DFT results

We ran DFT-PBE on Co2FeAl in Fm-3m (on the lattice of Co2FeSi) and found that its calculated bandgap is 0.00 eV. When trigonal PdIr3Si2 in P-3m1 (at 3 GPa) is calculated with DFT-PBEsol, the calculated bandgap is 0.00 eV. When rhombohedral Li2PNbS6 in R3 is calculated with PBE0@PBE, the calculated bandgap is 2.09 eV. We ran vdW-DF2 on an atomically thin sheet of niobium diselenide (NbSe2) and found that its calculated bandgap is 0.00 eV. When cubic LiPtCdGa in F-43m is calculated with TPSS, the calculated bandgap is 0.00 eV. When rhombohedral ScVC2 in R-3m (+1.2% biaxial strain in the (10-10) plane) is calculated with RPBE, the calculated bandgap is 0.00 eV. We ran HSEsol on Sc2InN3 in Immm (at 4 GPa) and found that its calculated bandgap is 2.18 eV. When cubic ordered CaTe0.75Se0.25 in Pm-3m is calculated with DFT-PBEsol, the calculated bandgap is 1.48 eV.